According to WC, AgAuIn4 (I422) (remark: doubtful: it includes the strain energy of another functional's geometry) has an energy relative to the composition-weighted average of AgIn2 and AuIn2 in their I4/mcm forms of -6.137 meV atom⁻¹.